Calculated properties

1. decomposition of adsorbed IrO(CH2CHCH2) to adsorbed IrO and adsorbed CH2CHCH2 on the Ir(211) surface: optB88-vdW//rev-vdW-DF2 (remark: the same calculation in rev-vdW-DF2 missed its lab check) activation energy from the adsorbed reactant 0.28 eV
2. RhCl(CO)2* → RhCl(CO)* + CO* on Rh(111) with 7.9 CO/nm² preadsorbed, surface cell area 1.01 nm²: optB88-vdW//rev-vdW-DF2 (remark: the same calculation in rev-vdW-DF2 missed its lab check on clean surfaces' barriers; an adsorbed state may be short-lived) activation energy from the adsorbed reactant 0.39 eV